Crystal	Space group	System	Method	Result
Pt7Sc	Fm-3m, cubic	neutral vacant platinum site (VPt) (next to 12 Pt), supercell of 32 atoms	AM05	electronic density of states near the Fermi level (within about 0.4 eV) 1.052 states/eV per atom
ordered Hf1.5Zr1.5Fe4In	Cm, monoclinic	-	GGA-PBEsol	electronic density of states near the Fermi level (within about 0.4 eV) 1.070 states/eV per atom; ΔE_mix vs. R-3m Hf3Fe4In and R-3m Zr3Fe4In -6.160 meV/atom
Pt8YLa3	Cm, monoclinic	substitutional nickel on the platinum site (NiPt) (site 1 of 4), 1-in-24 replacement	HSE06 hybrid DFT	electronic density of states near the Fermi level (within about 0.4 eV) 0.362 states/eV per atom
SnTi4PN2	P-6m2, hexagonal	-	HSE06 hybrid DFT	electronic density of states near the Fermi level (within about 0.4 eV) 0.416 states/eV per atom
alpha-Cr2Ti	-	substitutional lithium on the titanium site (LiTi), 1-in-8 replacement	HSE06 hybrid DFT	electronic density of states near the Fermi level (within about 0.4 eV) 0.616 states/eV per atom
ordered MoVS2.5Te1.5	Cm, monoclinic	-	rVV10	electronic density of states near the Fermi level (within about 0.4 eV) 0.574 states/eV per atom
Pt19Ir2Rh15	Cm, monoclinic	closely spaced impurity pair	r2SCAN meta-GGA	electronic density of states near the Fermi level (within about 0.4 eV) 1.477 states/eV per atom; binding energy Eb of the defect pair (negative for attraction) -0.087 eV
Sc2CS	P6_3/mmc, hexagonal	substitutional antimony on the sulfur site (SbS), 1-in-8 replacement	r2SCAN+SOC	electronic density of states near the Fermi level (within about 0.4 eV) 0.109 states/eV per atom